Calculated properties

1. Co2C (Pnnm), -2.25% biaxial strain in the (001) plane: PET-OMat-S (machine-learned potential) strain energy E<sub>s</sub> 12.01 meV atom⁻¹, mean in-plane stress σ<sub>∥</sub> (positive = tensile) -9.759 GPa
2. tetragonal InSc<sub>2</sub>N<sub>3</sub> (I-4m2, #119): PET-OMat-S (machine-learned potential) frequency of the lowest Γ-point optical mode (negative values denote imaginary frequencies) 124.3 cm⁻¹, direction-averaged lattice contribution to the thermal conductivity at 300 K 42.01 W/mK, κ<sub>ph</sub>(300 K) perpendicular to the c axis 52.15 W/mK, Tr(κ<sub>L</sub>)/3 at 300 K with zero isotopic mass variance 42.12 W/mK
3. triclinic Sb<sub>2</sub>Te<sub>2</sub>SeS (P-1, #2): r2SCAN (remark: doubtful: this method may have relaxed the cell to another structure than the given one) effective mass of electrons 0.31 m0
4. rhombohedral Sc<sub>3</sub>GaAlN<sub>5</sub> (R3m, #160), +3% uniaxial strain along [0001], other dimensions held: r2SCAN static dielectric constant 11.9
5. trigonal SrRuTeO<sub>6</sub> (P312, #149), at 20 GPa: HSE06 calculated electronic band gap 1.79 eV
6. BeZnS2 (I-42d): PBEsol θ<sub>D</sub> from the mean sound velocity 482.6 K
7. Rh5Co (P4/mmm): PBEsol density of states within about 0.4 eV of the Fermi energy 1.378 states/eV per atom, VRH shear modulus G 161.1 GPa, E<sub>Hill</sub> 405.0 GPa, C11 516.0 GPa, C12 118.7 GPa, C13 203.6 GPa
8. tetragonal AgZnAsSe<sub>4</sub> (I-4, #82): PBEsol θ<sub>D</sub> from the mean sound velocity 219.4 K